surface-fluorinated (-111)-oriented monoclinic HfO2 (fluorine areal density 18.3 nm⁻²), surface F atom (bonded to Hf; 0.5 Å below the adsorbate-free surface's top heavy atom) beside intact adsorbed NH3, coverage 0.76 per nm² | r2SCAN on r2SCAN+rVV10 geometries (remark: the surface is metastable, as it has a lower form; a bond of the surface opens) | Bader charge of F (ground state): -0.68 e | Bader charge of F (with the core hole, counting its charge): 0.04 e
bare Rh(111), F atom (bonded to 3 Rh of the surface; one of 2 alike) of the adsorbed product of the step WF5* → WF4* + F* (earlier: WF6 dissociates at its bond to F), coverage 1.01 per nm² | r2SCAN on r2SCAN+rVV10 geometries (remark: the product may have lower forms) | Bader charge of F (ground state): -0.62 e | Bader charge of F (with the core hole, counting its charge): -0.04 e | adsorbate's gain of Bader electrons with the core hole (which overstates the charge transfer): 0.48
4H-SiC (P63mc), (F_i–Ti_Si) defect complex, 4H polytype, charge -1, on the Si site with 4 C at 1.89 to 1.90 Å, atom: F with 2 Si at 1.88 Å, 1 Ti at 1.92 Å and 6 C at 2.26 to 2.34 Å, part of the defect | r²SCAN | Bader charge of F (ground state): -0.90 e
OH/H-terminated Si(100)-(2×1) (one of each per dimer, all OH on the same side of the dimer row), F atom (in a molecule with no bond to the surface; bonded to Cl) of intact adsorbed ClF3, coverage 0.85 per nm² | r2SCAN on r2SCAN+rVV10 geometries (remark: the surface is metastable, as it has a lower form; at best metastable, as a reacted form is lower) | Bader charge of F (ground state): -0.40 e
CoSi2 (Fm-3m), F_i defect, most stable site, F next to 2 Si, host Co displaced off the lattice sites | r²SCAN | Bader charge of F: -0.98 e | Bader volume of F: 10.7 Å³
α-Al2O3 (R-3c), F on O's site next to Zr on Al's site, charge -2, atom: F with 2 Al at 1.81 to 1.93 Å, 5 O at 2.17 to 2.36 Å and 1 Zr at 2.20 Å, part of the defect | r²SCAN | Bader charge of F (ground state): -0.92 e
W(110)-(2×1)-O (θ = 1/2, 3-fold hollow sites), F atom (in F5Mo; bonded to Mo; F-Mo 1.82 Å) of reacted MoF6 (split into F5Mo (on O and W) and F (on W)), coverage 0.88 per nm² | r2SCAN on r2SCAN+rVV10 geometries (remark: other products may be lower) | Bader charge of F (ground state): -0.55 e | Bader charge of F (with the core hole, counting its charge): 0.03 e | adsorbate's gain of Bader electrons with the core hole (which overstates the charge transfer): 0.82
an extra F atom in amorphous Ta50C25N25, in one cell, at the highest saddle of the easiest endless path, with nearby atoms Ta 2.10, Ta 2.19, Ta 2.24, C 2.36, Ta 2.40, Ta 2.57 Å away | r²SCAN (remark: a learned potential made the glass) | Bader charge of F: -0.84 e | rough partial volume of F: 6.2 Å³ | largest displacement of a host atom (one of Ta): 0.36 Å
bare, unpassivated (-111) surface of the monoclinic polymorph of ZrO2, F atom (bonded to S, and to Zr of the surface) of intact adsorbed SF6, coverage 0.75 per nm² | r2SCAN on r2SCAN+rVV10 geometries (remark: less sure, as electrons probably drifted into a level that the hole pulls down) | Bader charge of F (with the core hole, counting its charge): 0.02 e | adsorbate's gain of Bader electrons with the core hole (which overstates the charge transfer): 0.15
an extra F atom in amorphous W4N, in one cell, at the most stable site, with nearby atoms W 2.08, W 2.10, W 2.24 Å away | r²SCAN (remark: a most stable site has a host atom moved to another place, and a lower one may have been missed; a learned potential made the glass) | Bader charge of F: -0.79 e | rough partial volume of F: 8.3 Å³ | largest displacement of a host atom (one of W): 1.63 Å
RuO2 (P42/mnm), F migration by the interstitial mechanism, at the highest saddle for diffusion in three dimensions, F next to 3 Ru and 4 O, host O displaced off the lattice sites | r²SCAN (remark: run without spin, though r2SCAN would give the crystal moments) | Bader charge of F: -0.66 e | Bader volume of F: 9.4 Å³
excess fluorine atom in a-Ta50N32O18, in one cell, at the most stable site, with nearby atoms Ta 2.13, Ta 2.14, N 2.46 Å away | r²SCAN (remark: a learned potential made the glass) | Bader charge of F: -0.77 e | rough partial volume of F: 1.7 Å³ | largest displacement of a host atom (one of N): 0.46 Å
HfC (Fm-3m), F migration by the interstitial mechanism, at rest F takes a site of C and pushes that atom out, at the highest saddle for diffusion in three dimensions, F next to 1 C | r²SCAN | Bader charge of F: -0.75 e | Bader volume of F: 7.5 Å³
bare wurtzite ZnO(10-10), F atom (in F5Mo; bonded to Mo; F-Mo 1.85 Å; one of 2 alike) of reacted MoF6 (split into F5MoO (with O from the slab, on Zn) and F (on Zn)), coverage 0.75 per nm² | r2SCAN on r2SCAN+rVV10 geometries (remark: other products may be lower; less sure, as electrons probably drifted into a level that the hole pulls down) | Bader charge of F (with the core hole, counting its charge): 0.05 e | adsorbate's gain of Bader electrons with the core hole (which overstates the charge transfer): 0.26
tetragonal SrTiO3, (V_Ti–F_O) defect complex, charge -3, on the O site with 2 Ti at 1.96 Å and 4 Sr at 2.67 to 2.85 Å, atom: F with 1 Ti at 2.03 Å and 4 Sr at 2.54 to 2.79 Å, part of the defect | r²SCAN | Bader charge of F (ground state): -0.82 e
bare β-Si3N4(10-10), F atom (bonded to Si of the surface; one of 2 alike) of reacted WF6 (split into F4W (on N) and 2 × F (on Si)), coverage 0.76 per nm² | r2SCAN on r2SCAN+rVV10 geometries (remark: other products may be lower) | Bader charge of F (ground state): -0.84 e | Bader charge of F (with the core hole, counting its charge): -0.01 e | adsorbate's gain of Bader electrons with the core hole (which overstates the charge transfer): 0.18